Crystal & Symmetry & Method & Remark & Magnetization M [μB/atom] \\
\hline
Ba7AgCu8Si16O48 & P1 & DFT-HSE06 & the magnetic order is undecided & 0.01 \\
Hf$_2$CuCS$_2$ & P3m1 & DFT-r2SCAN & - & 0.00 \\